DFT results

## monoclinic Al4N3P (space group Cm, #8)
M06 results
computed bandgap energy: 2.14 eV